## FrTl4Cl5 (Immm)
r2SCAN+rVV10 shifted to the HSE06 gap results
refractive index for 589 nm light polarised parallel to the a-axis: 2.05
b-axis refractive index at 589 nm: 2.03
refractive index at 589 nm for light polarized along c: 2.04

## GaInIr (P-62m, no. 189), Ir-193 Moessbauer spectrometry
DFT (r2SCAN) results
site-averaged isomer shift δ_IS (rel. to Ir metal): 0.12 mm/s

## B4Nb5Ru10Ti (P4/m, no. 83)
DFT (r2SCAN) results
B_0: 284 GPa

## Cl4CoTl (P-1, no. 2)
r2SCAN+U+rVV10 results
average QTAIM atomic volume of Tl: 29.8 Å3
average QTAIM atomic volume of Co: 11.3 Å3
average QTAIM atomic volume of Cl: 31.3 Å3

## C15 Fe2Ti
DFT (r2SCAN) results
ΔE_f: -0.22 eV/atom
measured: Fe2Ti (P63/mmc): formation enthalpy = -87.4 kJ/mol

## AgKPRb (P2_1/m, no. 11)
r2SCAN+rVV10 results
m_e* along b: 0.20 m_0
electron mass 17° off the [10−1] direction: 0.66 m_0
electron mass 15° off the [101] direction: 0.88 m_0

## C13H22SSi2 (P-1, no. 2)
r2SCAN+rVV10 shifted to the HSE06 gap results
long-wavelength index of refraction: 1.77
ε_inf: 3.13
refractive index at a wavelength of 589 nm: 1.87
zero-frequency electronic birefringence Δn(0): 0.457
Δn at 589 nm: 0.650
direct absorption edge (α = 1 μm⁻¹): 2.95 eV

## MnZnSb (P21/m)
DFT (r2SCAN) results
elastic shear modulus: 37.1 GPa
E-modulus: 91.7 GPa
negative ratio of transverse to axial strain: 0.24
density: 7.09 g/cm³
B: 55.9 GPa
universal anisotropy index A^U: 0.33
measured: MnZnSb (ZrSiSe type, P4/nmm): density = 7.11 g/cm³ (refined occupancies Mn 0.889, Zn 0.942, X-ray diffraction)